{"formula": "LaAlTa2O8", "sg": "Cmmm", "xc": "DFT-PBEsol", "hole mass (harmonic mean over directions) [m_e]": 2.777}
{"formula": "SnGeSiO6", "sg": "P312", "case": "-1.5% biaxial strain in the (0001) plane", "xc": "DFT (r2SCAN)", "static permittivity": 11.1}